Crystal  Space group  Functional  Magnetic moment [μ_B/atom]
Li2NiF5  C2/c, no. 15  PBE+U  0.0